| compound | space group | system | functional | surface energy [J/m²] |
|---|---|---|---|---|
| Cs2NbBr2I4 | C2/m, #12 | (001) face, 13.1 Å film | DFT-PBEsol | 0.0 |